First-principles data

We ran rev-vdW-DF2 on adsorbed HCl on Mo(110) with preadsorbed O at 10.7 atoms/nm² (simulation cell of 1.12 nm² in the surface plane) (remark: an adsorbed state may be short-lived; the layer has a lower arrangement that the search missed) and found that its d(Cl–H) in the adsorbate is 1.31 angstrom.
When HCl adsorbed on Ir(111) precovered with 5.8 I per nm² (1.03 nm² cell) is calculated with rev-vdW-DF2, the d(Cl–H) in the adsorbate is 1.36 angstrom.